When the (11-20) face of bismuth indium fluoride (BiInF6) in R-3, rhombohedral (11.7 Å thick film) is calculated with HSE06, the theoretical band gap is 5.69 eV.
When the (11-20) face of intermetallic Ba4IrCuZn2 in P-6m2, hexagonal (11.1 Å thick film) is calculated with PBEsol, the theoretical band gap is 0.00 eV.
When the (110) surface of Ti2NbZn3 in P4/mmm (4.0 Å film) is calculated with PBEsol+DMFT, the theoretical band gap is 0.00 eV.
When the (010) face of ordered Ba0.5Ca0.5O in Pnma, orthorhombic (5.5 Å thick film) is calculated with PBEsol, the theoretical band gap is 1.51 eV.
We ran HSEsol on the (110) face of intermetallic TiTa2Ru4Al in P4/mmm, tetragonal (6.6 Å thick film) and found that its theoretical band gap is 0.00 eV.
We ran HSE06 on the (110) face of scandium hafnium phosphide (ScHfP2) in I4_1/amd, tetragonal (9.2 Å thick film) and found that its theoretical band gap is 0.00 eV.
We ran TASK on ordered KLi2Sb0.5As0.5 in Pmm2, orthorhombic and found that its theoretical band gap is 2.74 eV.
We ran r2SCAN on the (101) face of intermetallic Ti3Ni2 in P4/mmm, tetragonal (8.7 Å thick film) and found that its theoretical band gap is 0.00 eV.